## LaBiSe [I4/mmm]
r2SCAN+rVV10 results
states at the Fermi level: 0.086 per eV per atom

## BaPd2InSb [P4/nmm]
r2SCAN+rVV10 results
mean Bader charge (Ba): 1.28 e
mean Bader charge (Pd): -0.76 e
mean Bader charge (In): 0.27 e
mean Bader charge (Sb): -0.03 e

## La2PN4 [Pnma]
r2SCAN meta-GGA results
electrons per atom (filled shells, N 2p): 4.0
band centre from the Fermi level (filled shells, N 2p): -2.23 eV

## Cs2TlHCl6 [I4mm]
r2SCAN+rVV10 results
calculated band gap: 2.46 eV

## C3H5N5O6 [P-1]
r2SCAN+rVV10 results
calculated least direct gap: 2.84 eV

## YRhZn3 [P21/m]
r2SCAN meta-GGA results
wavelength (dip in reflectance): 400 nm
reflectance (dip in reflectance): 50 %

## CaZnSi3O8 [P-1]
r2SCAN meta-GGA results
mean Bader basin volume (Ca): 12.5 Å³
mean Bader basin volume (Zn): 11.3 Å³
mean Bader basin volume (Si): 2.8 Å³
mean Bader basin volume (O): 17.1 Å³

## NiCo8S8 pentlandite
r2SCAN meta-GGA results
wavelength (dip in reflectance): 670 nm
reflectance (dip in reflectance): 55 %

## Nb7Fe6B8 [P6/m]
r2SCAN meta-GGA results
remark: metallic, and in good metals electrons carry most of the heat
bulk over shear modulus: 1.34
longitudinal sound speed: 7.74 km/s
transverse sound speed: 4.74 km/s
mean sound speed: 5.23 km/s
Debye temperature: 703 K
minimum lattice thermal conductivity: 1.9 W/(m K)

## Dy2OsB6 [Pbam]
r2SCAN meta-GGA results
states at Fermi level with spin-orbit coupling: 0.07 per eV per atom

## RhAl4 [C2/c]
r2SCAN meta-GGA results
states at the Fermi level: 0.22 per eV per atom

## La6InSb2Te3 [C2/m]
r2SCAN+rVV10 results
resistivity times mean free path along worst axis: 51.9 ×10⁻¹⁶ Ω m²